Calculated properties

We ran r²SCAN+rVV10 on arsenopyrite-type RuSbTe (P21/c) and found that its density is 8.75 g/cm³, its energy above competing phases is -36 meV/atom and its cohesive energy is 4.39 eV/atom. Experimentally, it has a density of 8.87 g/cm³ (arsenopyrite type, 298 K, X-ray density).
When Ti₅Cu₃ (No. 123) is calculated with r²SCAN+rVV10, the density is 6.01 g/cm³, the energy above competing phases is 24 meV/atom, the cohesive energy is 4.72 eV/atom and the states at Fermi level is 0.65 per eV per atom.
When CdZnSi₂As₄ (No. 82) is calculated with DFT-r2SCAN, the density is 4.88 g/cm³, the energy above competing phases is 12 meV/atom and the cohesive energy is 3.15 eV/atom.
We ran DFT-r2SCAN on NiPt₁₅Si₈ (No. 119) and found that its density is 14.55 g/cm³, its energy above competing phases is 9 meV/atom, its cohesive energy is 6.05 eV/atom and its states at Fermi level is 0.26 per eV per atom.
We ran r²SCAN+rVV10 on Ag₂HgSnSeS₃ (No. 8) and found that its density is 5.90 g/cm³, its energy above competing phases is 31 meV/atom and its cohesive energy is 3.09 eV/atom.
We ran DFT-r2SCAN on Mg₅Al₂ (No. 72) and found that its density is 1.96 g/cm³, its energy above competing phases is 33 meV/atom, its cohesive energy is 2.23 eV/atom and its states at Fermi level is 0.37 per eV per atom.
We ran DFT-r2SCAN on ZrVP (No. 62) and found that its density is 6.27 g/cm³, its energy above competing phases is -120 meV/atom, its cohesive energy is 5.80 eV/atom and its states at Fermi level is 0.44 per eV per atom.
We ran DFT-r2SCAN on CaNi2Ge2 (I4/mmm) and found that its density is 6.15 g/cm³, its energy above competing phases is -44 meV/atom, its cohesive energy is 4.38 eV/atom and its states at Fermi level is 0.59 per eV per atom.
When Be₈Si₈BiSb₁₅ (No. 5) is calculated with HSEsol, the density is 5.05 g/cm³ and the energy above competing phases is 43 meV/atom.
We ran DFT-r2SCAN on Ti₆SiN₄ (No. 63) and found that its density is 5.05 g/cm³, its energy above competing phases is 35 meV/atom, its cohesive energy is 6.34 eV/atom and its states at Fermi level is 0.54 per eV per atom.
We ran DFT-r2SCAN on Y₄TiN₄ (No. 87) and found that its density is 5.57 g/cm³, its energy above competing phases is 138 meV/atom, its cohesive energy is 6.11 eV/atom and its states at Fermi level is 0.36 per eV per atom.
When CaMgPt₂P₂ (No. 164) is calculated with DFT-r2SCAN, the density is 7.72 g/cm³, the energy above competing phases is 87 meV/atom, the cohesive energy is 4.65 eV/atom and the states at Fermi level is 0.54 per eV per atom.
We ran DFT-r2SCAN on LaIr₃Ge₂ (No. 74) and found that its density is 13.50 g/cm³, its energy above competing phases is 4 meV/atom, its cohesive energy is 6.22 eV/atom and its states at Fermi level is 0.19 per eV per atom.
When MnRh₆In₅ (No. 65) is calculated with DFT-r2SCAN, the density is 10.74 g/cm³, the energy above competing phases is -4 meV/atom, the cohesive energy is 4.52 eV/atom and the states at Fermi level is 0.19 per eV per atom.
We ran DFT-r2SCAN on PdRh₂Se₄ (No. 227) and found that its density is 7.43 g/cm³, its energy above competing phases is 3 meV/atom, its cohesive energy is 4.05 eV/atom and its states at Fermi level is 0.46 per eV per atom.
We ran DFT-r2SCAN on SrPbSiO₄ (No. 19) and found that its density is 6.26 g/cm³, its energy above competing phases is -9 meV/atom and its cohesive energy is 5.65 eV/atom.
When Be15Ge16SbP32 (P-4) is calculated with DFT-r2SCAN, the density is 3.50 g/cm³, the energy above competing phases is 54 meV/atom, the cohesive energy is 3.86 eV/atom and the states at Fermi level is 0.09 per eV per atom.
We ran DFT-r2SCAN on GdMn2Ge2 (I4/mmm) and found that its density is 7.46 g/cm³, its energy above competing phases is -74 meV/atom, its cohesive energy is 4.22 eV/atom and its states at Fermi level is 0.51 per eV per atom.
When cubic double perovskite Ba₂YMoO₆ is calculated with DFT-r2SCAN, the density is 6.23 g/cm³, the energy above competing phases is -19 meV/atom, the cohesive energy is 6.16 eV/atom and the states at Fermi level is 0.29 per eV per atom.
When SrPd₆Cu₆ (No. 71) is calculated with DFT-r2SCAN, the density is 9.69 g/cm³, the energy above competing phases is 13 meV/atom, the cohesive energy is 4.06 eV/atom and the states at Fermi level is 0.30 per eV per atom.
When ZrNb₃ (No. 71) is calculated with DFT-r2SCAN, the density is 8.02 g/cm³, the energy above competing phases is 72 meV/atom, the cohesive energy is 6.18 eV/atom and the states at Fermi level is 1.52 per eV per atom.
We ran DFT-r2SCAN on LiZnP (F-43m) and found that its density is 3.69 g/cm³, its energy above competing phases is -132 meV/atom and its cohesive energy is 2.80 eV/atom.
When SrPt₃Al₂ (No. 191) is calculated with DFT-PBEsol, the density is 11.19 g/cm³, the energy above competing phases is -20 meV/atom and the states at Fermi level is 0.24 per eV per atom.
We ran DFT-r2SCAN on Ti₂GeN (No. 194) and found that its density is 5.94 g/cm³, its cohesive energy is 5.81 eV/atom and its states at Fermi level is 0.497 per eV per atom.
When Li₄Ba₃As₄ (No. 71) is calculated with r²SCAN+rVV10, the density is 4.66 g/cm³, the energy above competing phases is -7 meV/atom and the cohesive energy is 3.44 eV/atom.
We ran r²SCAN+rVV10 on BaLaAuS₃ (No. 63) and found that its density is 6.16 g/cm³, its energy above competing phases is 27 meV/atom and its cohesive energy is 5.14 eV/atom.
When ordered Cd₀.₂₅Zn₀.₇₅Se (No. 215) is calculated with r²SCAN+rVV10, the density is 5.44 g/cm³, the energy above competing phases is 14 meV/atom and the cohesive energy is 2.94 eV/atom.
We ran DFT-r2SCAN on aluminium antimonate (AlSbO₄) (No. 65) and found that its density is 5.77 g/cm³, its energy above competing phases is 8 meV/atom and its cohesive energy is 5.22 eV/atom.
We ran DFT-r2SCAN on HfTa₃Ga₂ (No. 123) and found that its density is 13.63 g/cm³, its energy above competing phases is 111 meV/atom, its cohesive energy is 6.25 eV/atom and its states at Fermi level is 0.37 per eV per atom.
When RuIr (No. 187) is calculated with DFT-r2SCAN, the density is 17.59 g/cm³, the energy above competing phases is 21 meV/atom, the cohesive energy is 6.72 eV/atom and the states at Fermi level is 0.88 per eV per atom.
When KGa₃Ge (No. 107) is calculated with r²SCAN+rVV10, the density is 5.00 g/cm³, the cohesive energy is 3.01 eV/atom and the states at Fermi level is 0.193 per eV per atom.
When Ce₂NiRh₃ (No. 166) is calculated with r²SCAN+rVV10, the density is 10.70 g/cm³, the energy above competing phases is -10 meV/atom, the cohesive energy is 5.85 eV/atom and the states at Fermi level is 0.96 per eV per atom.